First-principles data

WC gives bct In a (ρλ)_ab of 6.714 10⁻¹⁶ Ω m² and a (ρλ)_c of 7.533 10⁻¹⁶ Ω m².